DFT results

HISS predicts that Tc on Si's site in β-Si3N4 in P63/m (net spin 2 μB at charge +1 and 1 μB at charge 0) (remark: such values missed their lab check) has an Eem for electron capture at q = +1 (vertical, if radiative) of 4.02 eV, a vertical excitation energy from the defect level to the CBM, initial charge state 0 of 5.31 eV, a vertical optical emission energy, defect to valence band, charge 0 before capture of 1.31 eV and a vertical absorption energy for exciting a valence band electron to the defect at charge +1 of 2.60 eV.

DD-r2SCAN gives a silver substitutional on cadmium in cubic CdTe (M_tot = 1 μ_B at q = 0, M_tot = 0 μ_B at q = -1) (remark: such values missed their lab check) an Eem for electron capture at q = 0 (vertical, if radiative) of 1.44 eV and a vertical absorption energy for exciting a valence band electron to the defect at charge 0 of 0.36 eV.

r²SCAN gives Au on Al's site in wurtzite AlN in P63mc (net spin 2 μB at charge 0 and 1 μB at charge -1) (remark: such energies were too low in their lab check) an Eem for electron capture at q = 0 (vertical, if radiative) of 2.80 eV, a vertical excitation energy from the defect level to the CBM, initial charge state -1 of 3.82 eV, a vertical optical emission energy, defect to valence band, charge -1 before capture of 1.08 eV and a vertical absorption energy for exciting a valence band electron to the defect at charge 0 of 2.11 eV.

HSE06 predicts that a palladium substitutional on gallium in β-Ga₂O₃ (6-fold O-coordinated Ga site, mean distance 2.00 Å, total magnetic moment 0 μB for q = +1 and 1 μB for q = 0) (remark: such energies were too low in their lab check) has an Eem for electron capture at q = +1 (vertical, if radiative) of 0.55 eV and a vertical excitation energy from the defect level to the CBM, initial charge state 0 of 3.01 eV.

DD-r2SCAN gives Co on Ti's site in tetragonal SrTiO3 in I4/mcm (net spin 4 μB at charge -1 and 3 μB at charge -2) (remark: depends on the cell's size; may include a distortion of the host itself; such values missed their lab check) an Eem for electron capture at q = -1 (vertical, if radiative) of 0.76 eV, a vertical excitation energy from the defect level to the CBM, initial charge state -2 of 2.68 eV, a vertical optical emission energy, defect to valence band, charge -2 before capture of 1.07 eV and a vertical absorption energy for exciting a valence band electron to the defect at charge -1 of 2.99 eV.

HISS gives a mercury substitutional on aluminum in corundum (Al₂O₃) (M_tot = 1 μ_B at q = 0, M_tot = 0 μ_B at q = -1) (remark: such values missed their lab check) an Eem for electron capture at q = 0 (vertical, if radiative) of 5.79 eV, a vertical excitation energy from the defect level to the CBM, initial charge state -1 of 8.48 eV, a vertical optical emission energy, defect to valence band, charge -1 before capture of 0.96 eV and a vertical absorption energy for exciting a valence band electron to the defect at charge 0 of 3.65 eV.

r²SCAN gives a vacancy of P in zinc-blende GaP in F-43m (net spin 0 μB at charge +1 and 1 μB at charge 0) (remark: one charge is never the lowest (negative U); such energies were too low in their lab check) an Eem for electron capture at q = +1 (vertical, if radiative) of 0.47 eV, a vertical excitation energy from the defect level to the CBM, initial charge state 0 of 1.29 eV, a vertical optical emission energy, defect to valence band, charge 0 before capture of 0.56 eV and a vertical absorption energy for exciting a valence band electron to the defect at charge +1 of 1.38 eV.

HSE06 gives a gold substitutional on zirconium in monoclinic ZrO₂ (total magnetic moment 1 μB for q = -2 and 0 μB for q = -3, metastable configuration at q = -2) (remark: it has rearranged away from the named sites; the host also self-traps holes; such energies were too low in their lab check) a vertical optical emission energy, defect to valence band, charge -3 before capture of 1.31 eV and a vertical absorption energy for exciting a valence band electron to the defect at charge -2 of 4.64 eV.

DD-r2SCAN predicts that a sulfur–carbon defect pair (S_C–Cᵢ) in 4H-SiC (at the h site of C, total magnetic moment 1 μ_B for q = +1 and 0 μ_B for q = 0, metastable configuration for q = 0) (remark: such values missed their lab check) has an Eem for electron capture at q = +1 (vertical, if radiative) of 1.15 eV, a vertical excitation energy from the defect level to the CBM, initial charge state 0 of 2.30 eV, a vertical optical emission energy, defect to valence band, charge 0 before capture of 1.21 eV and a vertical absorption energy for exciting a valence band electron to the defect at charge +1 of 2.35 eV.

r²SCAN gives ruthenium in an interstitial position in zinc blende GaAs (M_tot = 0 μ_B at q = +2, M_tot = 1 μ_B at q = +1) (remark: such energies were too low in their lab check) an Eem for electron capture at q = +2 (vertical, if radiative) of 0.70 eV and a vertical absorption energy for exciting a valence band electron to the defect at charge +2 of 0.25 eV.

HISS predicts that a sulfur substitutional on oxygen in HfZrO₄ in Pc, No. 7 (O site, 2 Hf + 2 Zr neighbours at a mean 2.19 Å, net moment 0 μB at charge +4 and 1 μB at charge +3, metastable form at charge +3) (remark: it has rearranged away from the named sites; one charge is never the lowest (negative U); an unsure charge correction; the host also self-traps holes; such values missed their lab check) has a vertical optical emission energy, defect to valence band, charge +3 before capture of 0.35 eV and a vertical absorption energy for exciting a valence band electron to the defect at charge +4 of 5.77 eV.

HISS predicts that a carbon substitutional on lanthanum in hexagonal La₂O₃ in P3̄m1, No. 164 (total magnetic moment 1 μB for q = 0 and 0 μB for q = -1, metastable configuration at q = 0) (remark: it has rearranged away from the named sites; one charge is never the lowest (negative U); the host also self-traps holes; such values missed their lab check) has a vertical optical emission energy, defect to valence band, charge -1 before capture of 1.08 eV and a vertical absorption energy for exciting a valence band electron to the defect at charge 0 of 5.24 eV.

HSE06 gives a carbon–copper defect pair (C_O–Cuᵢ) in low quartz (SiO₂) (M_tot = 1 μ_B at q = +2, M_tot = 2 μ_B at q = +1) (remark: may be a broken-symmetry spin state; the spin is unsure; such energies were too low in their lab check) an Eem for electron capture at q = +2 (vertical, if radiative) of 5.71 eV and a vertical absorption energy for exciting a valence band electron to the defect at charge +2 of 2.11 eV.

HISS predicts that a cobalt substitutional on titanium in anatase TiO₂ in I4₁/amd, No. 141 (total magnetic moment 3 μB for q = +2 and 2 μB for q = +1, metastable configuration at q = +1) (remark: the same atoms are lower as another defect; the spin is unsure; such values missed their lab check) has an Eem for electron capture at q = +2 (vertical, if radiative) of 2.39 eV and a vertical excitation energy from the defect level to the CBM, initial charge state +1 of 4.11 eV.

DD-r2SCAN gives F on O's site in ZrSiO4 in I41/amd (net spin 0 μB at charge +1 and 1 μB at charge 0) (remark: one charge is never the lowest (negative U); such values missed their lab check) an Eem for electron capture at q = +1 (vertical, if radiative) of 0.33 eV, a vertical excitation energy from the defect level to the CBM, initial charge state 0 of 2.34 eV, a vertical optical emission energy, defect to valence band, charge 0 before capture of 5.34 eV and a vertical absorption energy for exciting a valence band electron to the defect at charge +1 of 7.35 eV.

HISS predicts that a molybdenum substitutional on zinc in B4 ZnO (M_tot = 1 μ_B at q = +3, M_tot = 2 μ_B at q = +2) (remark: such values missed their lab check) has an Eem for electron capture at q = +3 (vertical, if radiative) of 0.96 eV, a vertical excitation energy from the defect level to the CBM, initial charge state +2 of 3.24 eV, a vertical optical emission energy, defect to valence band, charge +2 before capture of 0.22 eV and a vertical absorption energy for exciting a valence band electron to the defect at charge +3 of 2.51 eV.

r²SCAN gives sulfur on the zinc site in zinc blende ZnS in F4̄3m, No. 216 (M_tot = 0 μ_B at q = +2, M_tot = 1 μ_B at q = +1) (remark: the spin is unsure; one charge would lose its carrier to a band; such energies were too low in their lab check) an Eem for electron capture at q = +2 (vertical, if radiative) of 2.50 eV and a vertical absorption energy for exciting a valence band electron to the defect at charge +2 of 0.21 eV.

HSE06 predicts that an aluminum–oxygen defect pair (Al_Si–Oᵢ) in diamond cubic Si in Fd3̄m, No. 227 (M_tot = 1 μ_B at q = 0, M_tot = 0 μ_B at q = -1) (remark: one charge is never the lowest (negative U); such energies were too low in their lab check) has an Eem for electron capture at q = 0 (vertical, if radiative) of 0.68 eV and a vertical absorption energy for exciting a valence band electron to the defect at charge 0 of 0.46 eV.

HISS gives nitrogen in an interstitial position in diamond (C) (M_tot = 0 μ_B at q = +1, M_tot = 1 μ_B at q = 0) (remark: such values missed their lab check) an Eem for electron capture at q = +1 (vertical, if radiative) of 4.98 eV, a vertical excitation energy from the defect level to the CBM, initial charge state 0 of 5.21 eV, a vertical optical emission energy, defect to valence band, charge 0 before capture of 0.81 eV and a vertical absorption energy for exciting a valence band electron to the defect at charge +1 of 1.04 eV.

r²SCAN predicts that a silicon–vacancy defect pair (Si_Hf–V_O) in baddeleyite-type HfO₂ (3-fold Hf-coordinated O site, mean distance 2.08 Å, total magnetic moment 0 μB for q = +2 and 1 μB for q = +1) (remark: one charge is never the lowest (negative U); the host also self-traps holes; such energies were too low in their lab check) has a vertical optical emission energy, defect to valence band, charge +1 before capture of 2.08 eV.

DD-r2SCAN gives the calcium vacancy in alpha-CaF₂ (M_tot = 0 μ_B at q = 0, M_tot = 1 μ_B at q = -1) (remark: a lower electronic state was found; such values missed their lab check) an Eem for electron capture at q = 0 (vertical, if radiative) of 2.84 eV and a vertical absorption energy for exciting a valence band electron to the defect at charge 0 of 9.92 eV.